Simulation summary

DFT (r2SCAN) gives MgPb3SeSTe2 (Pm) (remark: doubtful) a mean electron mass of 0.41 m_e.

MS0 gives BeCd₂Se₃ (P3m1, #156) a mean electron mass of 0.14 m_e.

DFT (r2SCAN) gives Cs₂Hg₂Br₂ICl₃ (Pm, #6) a mean electron mass of 0.51 m_e.

DFT (r2SCAN) predicts that MgCd₆Se₆Te (R3m, #160) has a mean electron mass of 0.11 m_e.

SOGGA predicts that Rb₂TaNbO₆ (Amm2, #38) has a mean electron mass of 0.47 m_e.

optB86b-vdW gives LiSr₂AuO₄ (P4/mmm, #123) a mean electron mass of 1.07 m_e.

DFT (r2SCAN) gives Na₂CdZnF₆ (Fm-3m, #225) a mean electron mass of 0.49 m_e.

hybrid DFT (HSE06) gives ordered BaSe₀.₈Te₀.₂ (I4/m, #87) (remark: doubtful) a mean electron mass of 0.40 m_e.

r2SCAN+D3(BJ) predicts that Ir₂Bi₂SeS (P2₁, #4) has a mean electron mass of 0.37 m_e.

MVS predicts that CsAcS2 (P63/mmc) has a mean electron mass of 0.58 m_e.

r2SCAN+rVV10 gives WMoSSe₃ (Pmn2₁, #31) (remark: doubtful) a mean electron mass of 0.56 m_e.

DFT (r2SCAN) predicts that Ag₂CdI₄ (P-42m, #111) has a mean electron mass of 0.27 m_e.

WC predicts that HgMg₃Te₂Se₂ (Cmm2, #35) has a mean electron mass of 0.12 m_e.

r2SCAN+D4 predicts that HgCd₃STe₃ (R3m, #160) (remark: doubtful: the gap is so narrow that the bands may be inverted) has a mean electron mass of 0.04 m_e.

DFT-PBEsol gives ordered Mg₀.₇₅Cd₀.₂₅O (Cmmm, #65) a mean electron mass of 0.27 m_e.

HISS+SOC predicts that ordered PbS₀.₇₅Se₀.₂₅ (Pmmm, #47) (remark: doubtful: the gap is so narrow that the bands may be inverted) has a mean electron mass of 0.08 m_e.

MS-B86bl gives Cs2K2OI2 (I4/mmm) a mean electron mass of 0.40 m_e.

r2SCAN+rVV10+SOC predicts that MgHg2ZnTe4 (P-4m2) has a mean electron mass of 0.06 m_e.

DFT-PBEsol gives CsZnSbBr₆ (P312, #149) (remark: doubtful) a mean electron mass of 0.90 m_e.

HLE17 predicts that Cs₂SrMg₂S₄ (C2/m, #12) has a mean electron mass of 0.38 m_e.

WC gives MgCd₃SeS₃ (R3m, #160) a mean electron mass of 0.14 m_e.

DFT (r2SCAN) predicts that Ca₂GaNbO₆ (I4/m, #87) (remark: doubtful) has a mean electron mass of 2.21 m_e.

mTASK gives GaB3N4 (Cm) (remark: doubtful) a mean electron mass of 0.46 m_e.

hybrid DFT (HSE06) gives chalcopyrite AuInS₂ a mean electron mass of 0.07 m_e.

LMBJ gives AlB₄N₅ (R3m, #160) a mean electron mass of 0.51 m_e.

rVV10 gives ordered SiTe₁.₅S₀.₅ (Cm, #8) a mean electron mass of 0.46 m_e.

vdW-DF2 predicts that HgInCl (F-43m, #216) has a mean electron mass of 0.77 m_e.

DFT-PBEsol predicts that Rb₂KTlI₄ (P2/m, #10) (remark: doubtful) has a mean electron mass of 0.48 m_e.

N12 predicts that LiCd₂InSe₄ (I-42m, #121) has a mean electron mass of 0.14 m_e.

DFT (r2SCAN) predicts that CaGeTeSe (P2/m, #10) has a mean electron mass of 0.24 m_e.

r2SCAN+D3(BJ)-ATM predicts that ZnCdGeSe4 (I-4) has a mean electron mass of 0.20 m_e.

WC gives ScTaO₄ (Cmmm, #65) (remark: doubtful) a mean electron mass of 0.87 m_e.